Simulation summary

PdPt$_{2}$ (P$\bar{3}$m1), lattice fixed to that of PdNi$_{2}$ by GGA-PBEsol (remark: doubtful) => density of states within about 0.2 eV of the Fermi level 1.235 states/eV per atom